| formula | symmetry | system | functional | result |
|---|---|---|---|---|
| Nd₃Pt₇Sb₄ | C2/m, #12 | (010) facet, Nd₃Pt₇Sb₄-terminated, with Nd₃Pt₇Sb₄ beneath | r2SCAN meta-GGA | change in distance of the outermost Sb atoms from the slab midplane on relaxation 0.38 Å |
| delafossite CuRhO₂ | R3̄m, #166 | (011̄2) facet, O-terminated, with CuRh beneath | r2SCAN meta-GGA | change in distance of the outermost O atoms from the slab midplane on relaxation -0.11 Å |
| fibrous red P | P-1 | (001) surface, ending in P over 3 P | r2SCAN+rVV10 | change in distance of the outermost P atoms from the slab midplane on relaxation 0.04 Å |
| TaO2 | P21/c | (100) surface, ending in O over Ta | r2SCAN meta-GGA | change in distance of the outermost O atoms from the slab midplane on relaxation -0.09 Å |
| wolframite-type ScTaO₄ | P2/c, #13 | (001) facet, O-terminated, with O and ScTa beneath | r2SCAN meta-GGA | change in distance of the outermost O atoms from the slab midplane on relaxation -0.12 Å |
| gamma-Li₃PO₄ | - | (210) facet, Li-terminated, with O and Li beneath | r2SCAN meta-GGA | change in distance of the outermost Li atoms from the slab midplane on relaxation -0.15 Å |
| W₃B | Cmcm, #63 | (100) facet, W₃B-terminated, with W₃B beneath | r2SCAN meta-GGA | change in distance of the outermost B atoms from the slab midplane on relaxation -0.09 Å |
| Nb7P4 | C2/m | (010) surface, ending in Nb7P4 over Nb7P4 | r2SCAN meta-GGA | change in distance of the outermost P atoms from the slab midplane on relaxation 0.08 Å |
| Na₂Te₂O₅ | C2/c, #15 | (100) facet, O-terminated, with NaO beneath | r2SCAN meta-GGA | change in distance of the outermost O atoms from the slab midplane on relaxation 0.04 Å |
| MgCuAs | P4/nmm | (001) surface, ending in Mg over As | r2SCAN meta-GGA | change in distance of the outermost Mg atoms from the slab midplane on relaxation -0.14 Å |
| BaY₂S₄ | Pnma, #62 | (100) facet, Ba-terminated, with S beneath | r2SCAN+rVV10 | change in distance of the outermost Ba atoms from the slab midplane on relaxation -0.30 Å |
| SrAg₂Sn₂ | I4/mmm, #139 | (103) facet, Ag-terminated, with Sn beneath | r2SCAN meta-GGA | change in distance of the outermost Ag atoms from the slab midplane on relaxation -0.56 Å |
| LaNiIn₄ | Cmcm, #63 | (100) facet, LaNiIn₄-terminated, with LaNiIn₄ beneath | r2SCAN meta-GGA | change in distance of the outermost La atoms from the slab midplane on relaxation -0.05 Å; change in distance of the outermost Ni atoms from the slab midplane on relaxation -0.24 Å |
| NiNb2O6 | P42/mnm | (110) surface, ending in 2 O over O | r2SCAN+U | change in distance of the outermost O atoms from the slab midplane on relaxation -0.07 Å |
| Zr₆CO | P3̄1c, #163 | (101̄0) facet, terminated by a half layer of Zr₄O₂, with Zr₄C beneath | r2SCAN meta-GGA | change in distance of the outermost O atoms from the slab midplane on relaxation -0.53 Å |
| Bi2In4S9 | P21/m | (100) surface, ending in BiS3 over BiIn | r2SCAN+rVV10 | change in distance of the outermost Bi atoms from the slab midplane on relaxation -0.39 Å |